First-principles data

With PBEsol, we obtain for Ca/Hf co-substituted wurtzite AlN with cation-site fractions of 4.17% Ca and 4.17% Hf (cell and ions relaxed to zero stress, single Al44Ca2Hf2N48 SQS cell) (remark: the same calculation in r2SCAN+rVV10 missed its lab check) an electromechanical coupling kt² of 10.1 %.